| Compound | Symmetry | Theory | Average Bader volume of Sr [Å^3] | Average Bader volume of Ir [Å^3] | Average Bader volume of Sb [Å^3] |
|---|---|---|---|---|---|
| monoclinic Ir$_{2}$SrSb$_{2}$ | P2$_{1}$/m, No. 11 | r2SCAN meta-GGA | 18.3 | 24.8 | 21.8 |